Calculated properties

ZnGa4ON4 (Cmc21) was studied in DFT (r2SCAN), where its ρ equals 6.01 g/cm^3, its energy relative to competing phases equals 4 meV per atom and its crystal binding energy relative to isolated atoms equals 4.30 eV atom⁻¹. BeAl2SnAs4 (I-42m) (temperature: 300) was studied in DFT (r2SCAN), where its largest eigenvalue of κ_lat (r2SCAN, phonon BTE, T = 300 K) equals 36.87 W m⁻¹ K⁻¹, its κL (avg., isotopically pure, 300 K, r2SCAN-BTE) equals 37.69 W m⁻¹ K⁻¹, its 4-phonon to total scattering rate ratio for heat-carrying modes (phonon BTE, r2SCAN, 300 K) equals 8.4 %, its phonon mean-free-path at a normalised accumulated thermal conductivity of 0.5 at 300 K (Peierls–Boltzmann equation, r²SCAN) equals 324.4 nm, its κ_lat along the a axis at 300 K from the phonon Boltzmann equation in r2SCAN equals 36.87 W m⁻¹ K⁻¹ and its phonon thermal conductivity along b at 300 K from r²SCAN Boltzmann transport calculations equals 36.87 W m⁻¹ K⁻¹. a FeCoSi2(010) slab (P21) was studied in DFT (r2SCAN), where its surface energy equals 2.2 J/m². Rb2UWSb2O12 (C2/m) was studied in DFT (r2SCAN), where its bulk modulus K equals 106 GPa.